First-principles data

Within r2SCAN meta-GGA, the lithium strontium titanium selenide Li₂SrTiSe₄ (I4̄2m) is found to have a D_calc of 3.90 g/cc, a formation energy with respect to competing phases of 46 meV atom⁻¹ and a cohesive energy of the solid of 4.04 eV per atom.
the nickel gallium oxide Ni₂GaO₄ (Fd3̄m) was studied in r2SCAN meta-GGA, where its D_calc equals 6.07 g/cc, its formation energy with respect to competing phases equals 15 meV atom⁻¹, its cohesive energy of the solid equals 4.84 eV per atom and its density of states at the Fermi level equals 0.45 per eV per atom.
Within DFT (PBEsol), Ta₃Ru₂ intermetallic (R3̄m) is found to have a D_calc of 15.64 g/cc, a formation energy with respect to competing phases of 33 meV atom⁻¹ and a density of states at the Fermi level of 0.81 per eV per atom.
Within r2SCAN meta-GGA, the zinc manganese oxide ZnMnO₂ (Pmn2₁) is found to have a D_calc of 5.10 g/cc, a formation energy with respect to competing phases of 21 meV atom⁻¹ and a cohesive energy of the solid of 4.35 eV per atom.
Within r2SCAN meta-GGA, ordered Sn₀.₅Ge₀.₅O₂ (Cmmm) is found to have a D_calc of 6.60 g/cc and a cohesive energy of the solid of 4.84 eV per atom.
Within DFT (PBEsol), the yttrium zirconium iridium silicide Y₄ZrIr₂Si (I4/mcm) is found to have a D_calc of 7.80 g/cc, a formation energy with respect to competing phases of 108 meV atom⁻¹ and a density of states at the Fermi level of 0.98 per eV per atom.
Al2CO (Pmc21) was studied in r2SCAN meta-GGA, where its D_calc equals 3.07 g/cc, its formation energy with respect to competing phases equals 74 meV atom⁻¹ and its cohesive energy of the solid equals 5.84 eV per atom. Measurements on Al2CO (wurtzite type, P63mc) find a density of 3.09 g/cm³ (X-ray density, x-ray diffraction).
Within r2SCAN meta-GGA, the cesium germanide CsGe (P4̄3n) is found to have a D_calc of 4.19 g/cc, a formation energy with respect to competing phases of -164 meV atom⁻¹ and a cohesive energy of the solid of 2.60 eV per atom. Experimentally, it has a density of 4.28 g/cm³ (cubic).
Within r2SCAN meta-GGA, Cu3AgP8 (P21) is found to have a D_calc of 4.53 g/cc, a formation energy with respect to competing phases of 18 meV atom⁻¹ and a cohesive energy of the solid of 3.61 eV per atom.
the lead mercury titanium oxide Pb₃HgTi₄O₁₂ (I4mm) was studied in r2SCAN meta-GGA, where its D_calc equals 7.78 g/cc, its formation energy with respect to competing phases equals 33 meV atom⁻¹ and its cohesive energy of the solid equals 5.50 eV per atom.
the titanium tin oxide TiSn₉O₂₀ (C2/m) was studied in r2SCAN meta-GGA, where its D_calc equals 6.67 g/cc, its formation energy with respect to competing phases equals 11 meV atom⁻¹ and its cohesive energy of the solid equals 5.03 eV per atom.
SrNb3O8 (Amm2) was studied in r2SCAN meta-GGA, where its D_calc equals 5.04 g/cc, its formation energy with respect to competing phases equals 66 meV atom⁻¹, its cohesive energy of the solid equals 6.63 eV per atom and its density of states at the Fermi level equals 0.20 per eV per atom.
Within r²SCAN+rVV10, Nd2GeSe (P4/mmm) is found to have a D_calc of 6.73 g/cc, a formation energy with respect to competing phases of -11 meV atom⁻¹ and a density of states at the Fermi level of 0.21 per eV per atom.
the strontium gold bismuth antimonide Sr₄Au₂BiSb (P4/mmm) was studied in r²SCAN+rVV10, where its D_calc equals 7.32 g/cc and its cohesive energy of the solid equals 3.59 eV per atom.
Within r2SCAN meta-GGA, the rubidium platinum sulfide Rb₄Pt₃S₅ (P6₃/mcm) is found to have a D_calc of 5.56 g/cc and a formation energy with respect to competing phases of 36 meV atom⁻¹.
K₂C₈(BH₄) (R3m) was studied in DFT (PBEsol), where its D_calc equals 1.70 g/cc, its formation energy with respect to competing phases equals 5 meV atom⁻¹ and its density of states at the Fermi level equals 0.19 per eV per atom.